formula & case & functional & remark & Δd_1,2/d_bulk (cation layers counted from the surface, average of both surfaces) [%] & Δd_2,3/d_bulk (cation layers counted from the surface, average of both surfaces) [%] & Δd_3,4/d_bulk (cation layers counted from the surface, average of both surfaces) [%] & Δd_4,5/d_bulk (cation layers counted from the surface, average of both surfaces) [%] \\
\hline
slab model of the monoclinic Hf0.5Zr0.5O2 (-101) surface (P21/c, free-standing, 8 cation layers) & alternating Hf/Zr layers, 3 substitution(s) of 2 F for one O per 35 Å² cell on each side & r²SCAN+rVV10 & not checked against measurements & 9.4 & 2.2 & -0.8 & -0.9 \\
slab model of the monoclinic ZrO2 (011) surface (P21/c, free-standing, 8 cation layers) & 4 H2O adsorbed on each surface per 38 Å² cell & r²SCAN+rVV10 & not checked against measurements & 2.7 & -0.9 & 1.8 & -0.4 \\
slab model of the monoclinic HfO2 (-101) surface (P21/c, free-standing, 8 cation layers) & adsorbate-free & r²SCAN+rVV10 & this method missed its lab check & -9.2 & -0.8 & 0.8 & -1.3 \\